We ran DFT (r2SCAN) on Cs2OsCl5Br (I4mm) and found that its a is 7.379 angstrom, its c-axis length is 10.34 angstrom, its theoretical density is 4.208 g/cm^3, its average nearest-neighbor distance ⟨dNN⟩ is 2.660 angstrom and its minimum interatomic distance is 2.342 angstrom.
When tetragonal TaHfSe (P4/nmm) is calculated with DFT (LDA), the DOS near EF (about ±0.4 eV) is 0.608 states/eV per atom.